Simulation summary

MnRh2O4 (space group No. 10)
functional: r²SCAN+U
mass density: 6.79 g/cm³
energy above the lowest-energy combination of other phases: 136 meV atom⁻¹

Te5Se (space group P2/c)
functional: r2SCAN
mass density: 5.29 g/cm³
energy above the lowest-energy combination of other phases: 37 meV atom⁻¹
energy of cohesion: 2.28 eV per atom

K2Li2Cu3Ge2C6 (space group No. 164)
functional: PBEsol
mass density: 3.59 g/cm³
energy above the lowest-energy combination of other phases: 40 meV atom⁻¹
total DOS at the Fermi energy: 0.24 per eV per atom

Zn3Ni13O16 (space group No. 223)
functional: r²SCAN+U
mass density: 6.81 g/cm³
energy above the lowest-energy combination of other phases: 22 meV atom⁻¹

Sr4PtAs2 (space group No. 122)
functional: r²SCAN+rVV10
mass density: 5.68 g/cm³
energy above the lowest-energy combination of other phases: 19 meV atom⁻¹
energy of cohesion: 4.05 eV per atom

Ni2TiO4 (space group Fd-3m)
functional: r²SCAN+U
mass density: 5.23 g/cm³
energy above the lowest-energy combination of other phases: 3 meV atom⁻¹

GeTeS2 (space group No. 57)
functional: r²SCAN+rVV10
mass density: 3.76 g/cm³
energy above the lowest-energy combination of other phases: 86 meV atom⁻¹
energy of cohesion: 3.39 eV per atom
total DOS at the Fermi energy: 0.14 per eV per atom

Cu3W2O9 (space group No. 62)
functional: r²SCAN+U
mass density: 5.96 g/cm³
energy above the lowest-energy combination of other phases: 49 meV atom⁻¹

Ga2SiTe (space group I-42d)
functional: r²SCAN+rVV10
mass density: 4.81 g/cm³
energy of cohesion: 3.53 eV per atom

Cu3AsO3 (space group No. 220)
functional: r²SCAN+U
mass density: 4.84 g/cm³
energy above the lowest-energy combination of other phases: 66 meV atom⁻¹

MgHf5TiNbCo7Sb8 (space group No. 160)
functional: r2SCAN
mass density: 9.46 g/cm³
energy of cohesion: 4.87 eV per atom
total DOS at the Fermi energy: 0.075 per eV per atom

WCoSn (space group F-43m)
functional: r2SCAN
mass density: 11.92 g/cm³
energy above the lowest-energy combination of other phases: 392 meV atom⁻¹
energy of cohesion: 4.93 eV per atom
total DOS at the Fermi energy: 1.42 per eV per atom